DFT results

r2SCAN+rVV10 run on LiTeI4 in Cccm finished: N(E_F) with SOC = 0.15 per eV per atom